DFT results

Compound & Space group & Case & measured & Functional & Result \\
\hline
ordered MnSe0.25Te0.75 & No. 99 & (001) biaxial strain, ε = +1% & - & PBE & total magnetic moment per atom 0.0 μ_B/atom \\
ordered Hf0.25Zr0.75O2 & No. 12 & -4.5% uniaxial deformation along [010] & - & r²SCAN & calculated minimum direct band gap 4.097 eV \\
Ga3PAsSb & Imm2 & - & - & HSE06@PBE & calculated E_gap 1.0 eV \\
In2O3 & P-3m1 & - & In2O3 (C-M2O3 type, Ia-3): formation enthalpy = -926 kJ/mol (298 K) & PBEsol & E_form -1.5 eV atom⁻¹ \\